First-principles data

Compound, Space group, Case, Theory, Remark, Result
Ge₃S₂Se₂Te₂, "P3m1, no. 156", cell parameters taken from Sn₃S₂Se₂Te₂, LDA+SOC, -, calculated band gap 0.00 eV
CaBi2, Cmcm, -, AM05, -, density of states within about 0.2 eV of the Fermi level 0.374 states/eV per atom
Zn₃MgCsP₃, "Pmm2, no. 25", -, r2SCAN, -, lowest optical phonon at the zone centre (negative if imaginary) 48.64 cm⁻¹
K2NaH2F, Cm, -2.4% biaxial strain in the (001) plane, r2SCAN, -, static dielectric constant 10.4
CdO, P3m1, -, r2SCAN, -, lowest optical phonon at the zone centre (negative if imaginary) 30.83 cm⁻¹
In₅PAs₂Sb₂, "Imm2, no. 44", -, PET-OMat-S (machine-learned potential), -, formation energy -0.17 eV/atom
Sc6Co2Ni3Pt, I4mm, -, r2SCAN, doubtful, volume 16.0 Å³/atom
Cd₂ZnC₃N₆, "C2/m, no. 12", -1% equibiaxial strain in (010), HSE06, -, calculated smallest direct gap 3.719 eV